DFT (r2SCAN) gives orthorhombic Sr2HfTiO6 in Amm2 (remark: doubtful) a shortest distance from Ti to its first shell of neighbours of 1.856 Å. DFT (PBE) predicts that orthorhombic ScGaTa2O8 in Imm2 (at 5 GPa) has a lattice constant a of 6.627 Å, a lattice constant b of 6.690 Å, a lattice constant c of 6.193 Å, a density of 7.314 g/cm³, a mean distance to the nearest neighbour of 1.975 Å and a shortest distance from Ta to its first shell of neighbours of 1.931 Å. DFT (PBE) gives rhombohedral TaMoC2 in R-3m (at 9 GPa) a lattice constant a of 3.108 Å, a lattice constant c of 15.10 Å, a density of 11.87 g/cm³, a mean distance to the nearest neighbour of 2.190 Å, a shortest distance from C to its first shell of neighbours of 2.189 Å and a longest distance from C to its first shell of neighbours of 2.194 Å. PW91 gives a freestanding sheet of WSSe (+1.5% uniaxial strain along a shortest lattice vector) a calculated band gap of 1.76 eV. RPBE gives tetragonal PtCu5 in P4/mmm (on the lattice of NiCu5) a density of states within about 0.2 eV of the Fermi level of 0.381 states/eV per atom. DFT (PBEsol) predicts that monoclinic AuAg2Cu2In7 in P2 (at 2 GPa) has a volume of 19.4 Å³/atom. WC gives monoclinic HfZrSn2O8 in C2/m (remark: doubtful: it includes the strain energy of another functional's geometry) a formation energy of -2.68 eV/atom. DFT (LDA) gives beta-molybdenum ditelluride (+4.5% biaxial strain in the (001) plane, other dimensions held) a density of states within about 0.4 eV of the Fermi level of 0.450 states/eV per atom.